Calculated properties

[rev-vdW-DF2] Rh(111) with one Rh atom 2.2 Å below the surface replaced by I: I z-coordinate relative to the top atoms of the clean slab (positive towards vacuum) = -1.92 angstrom, I offset from the lattice site = 0.24 angstrom, shortest I–Rh distance = 2.65 angstrom, QTAIM charge of I = 0.46 e, maximum host-atom displacement = 0.18 angstrom
[rev-vdW-DF2] substitutional I at the Ti site 4.0 Å below the Al-terminated Al3Ti(110) surface, I displaced from the lattice site after relaxation (remark: a host atom moved far off its site): I z-coordinate relative to the top atoms of the clean slab (positive towards vacuum) = -2.70 angstrom, I offset from the lattice site = 1.32 angstrom, shortest I–Al distance = 2.82 angstrom, shortest I–Ti distance = 3.00 angstrom, QTAIM charge of I = -1.09 e, maximum host-atom displacement = 1.24 angstrom